compound  symmetry  case  functional  remark  result
zinc-blende GaP  F-43m  Ti on Ga's site next to a vacancy of Ga, in the lowest form on its migration path  GGA-PBEsol  not checked against measurements  relaxation volume ΔV_rel of the -2 charge state, Fermi energy at the valence band edge -11.9 Å3; Ω_rel for q = -2 with EF at the conduction-band minimum -5.2 Å3
O_i defect in amorphous In-Ga-Zn oxide, cation ratio In:Ga:Zn = 2:3:1  -  at a site where it rests at charge 0 as a peroxide ion, with O bonded to In at 2.13 Å, In at 2.19 Å, and O bonded to Ga at 2.00 Å, Zn at 2.01 Å, Fermi level at the conduction band minimum, against ½O2  HSE  a learned potential made the glass; not checked against measurements, and a related check on crystals missed; one site in one model  E_form, charge state 0 1.00 eV; E_form, charge state -2 -0.68 eV
gaseous AlFI⁺  -  singlet, cation of: fluoroiodoaluminium  ωB97X-D3(BJ)  -  zero-point energy 0.103 eV
F occupying the oxygen site in amorphous 3:1:2 In-Ga-Zn oxide  -  site: O, original coordination: 2 Zn (1.96, 2.05 Å) + 2 In (2.11, 2.31 Å), Fermi level: CBM, reference states: ½F₂ and ½O₂  HISS  a learned potential made the glass; not checked against measurements; one site in one model  E_form, charge state +1 -1.07 eV; E_form, charge state -1 0.31 eV
a-In–Ga–Zn–O with cation ratio In:Ga:Zn = 3:2:1  -  O atom (bonded to 2 In and 1 Ga; 2.41 Å from the defect) at an O vacancy (charge +2; the missing O was bonded to 2 In and 1 Ga; nearest metals In at 2.0 Å, In at 2.4 Å, Ga at 2.6 Å, Ga at 3.0 Å and Ga at 3.4 Å)  r²SCAN  not checked against measurements; a learned potential made the glass; without the cell's charged background, about 0.2 eV higher per unit of positive charge; with the core hole its sign may differ  initial-state O 1s core-level binding energy shift relative to the O average in the defect-free film -0.26 eV; O 1s binding energy shift in the initial-state approximation, relative to the same atom without the defect 0.20 eV
removal of AsH₃ from gaseous ScCl₃(AsH₃) to leave ScCl₃  -  -  PBE0-D3(BJ)//ωB97X-D3(BJ)  not checked against measurements  dissociation energy at 0 K 0.82 eV
gas-phase dissociation TiCl(NMe2)2⁻ → Ti(NMe2)2⁻ + Cl  -  -  ωB97M-V//ωB97X-D3(BJ)  not checked against measurements; a ground state's spin is unsure  dissociation energy at 0 K 5.37 eV
interstitial oxygen in amorphous indium gallium oxide (In:Ga = 2:1)  -  site geometry at q = 0: peroxide, O(1)–In 2.26, 2.35 Å, O(2)–Ga 1.93 Å, O(2)–In 2.21, 2.40 Å  HSE  a learned potential made the glass; not checked against measurements, and a related check on crystals missed; a single hole may be bound too weakly; one site in one model; includes a lasting rearrangement of the glass  transition level ε(-/2-) measured down from the CBM 1.33 eV; transition level ε(-/2-) measured from the VBM 1.24 eV